First-principles data

r2SCAN gives a Mo atom (bonded to 1 Ti at 2.59 Å, 10 Mo at 2.61 to 3.20 Å and 1 Si at 2.88 Å; bonded to the added Ti; in the electrode's outer plane) at Ti on Si's site (2.5 Å into the amorphous SiO2 from the electrode's outer plane) in a stack of metal-insulator-metal stack (amorphous SiO2, Mo(110) electrodes, O excess of 1.8 atoms/nm²) (remark: one small model of the interface; the stack has a lower, rebuilt form; includes a wider rearrangement of the stack) a ground-state Bader charge of Mo of -0.13 e.

r2SCAN on r2SCAN+rVV10 geometries gives a Mo atom (bonded to 6 F) of intact adsorbed MoF6 on pristine aluminum (111) substrate (coverage 0.91 per nm²) (remark: at best metastable, as a reacted form is lower) a ground-state Bader charge of Mo of 2.48 e, an atoms-in-molecules (AIM) charge on Mo with the core vacancy present and its charge counted of 2.26 e, a ground-state spin moment localized on Mo of 1.68 μB, a spin moment on the molybdenum atom in the core-hole final state of 2.39 μB and a Bader electron gain ΔN of the adsorbate in response to core ionization (overestimates the transferred charge) of 1.02.